DFT results

- Mg2CdZnO4 (P-42m, #111): DFT (PBEsol) electron effective mass 0.23 electron masses
- MgBiAsO4 (Cm): PBEsol+D3 electron effective mass 0.55 electron masses
- Ba2AgSb (R3m, #160): DFT (PBEsol) electron effective mass 0.39 electron masses
- MgGa2Se3Te (P1, #1): SCAN+rVV10 electron effective mass 0.20 electron masses
- AgMn2GaSe4 (I-42m, #121): hybrid DFT (HSE06) (remark: not the ground state) electron effective mass 0.13 electron masses
- Ti4Pt4Sn3Si (Amm2, #38): DFT (r2SCAN) (remark: doubtful) electron effective mass 0.68 electron masses
- BaSrGa4O8 (P-31m, #162): rMS-RPBEl electron effective mass 0.36 electron masses
- CsAuZnTe2 (Cmme, #67): DFT (PBEsol) (remark: doubtful) electron effective mass 0.26 electron masses
- SrGeSe2 (Cm, #8): r²SCAN-L electron effective mass 0.55 electron masses
- Ca2Zn4S5Se (P3m1, #156): DFT (LDA) electron effective mass 0.17 electron masses
- RbAlSe2 (I4/mcm, #140): DFT (PBEsol) electron effective mass 0.21 electron masses
- Cd2P2O7 (C2/m, #12): DFT (PBEsol) electron effective mass 0.40 electron masses
- In2GaAlO6 (P-6m2, #187): DFT (PBEsol) electron effective mass 0.23 electron masses
- Al3P2As (C222, #21): r²SCAN+SOC electron effective mass 0.31 electron masses
- Sr2PtH4 (I4/mmm, #139): N12-SX electron effective mass 0.34 electron masses
- Ga5NAs4 (I-4m2, #119): r²SCAN+D4+SOC electron effective mass 0.05 electron masses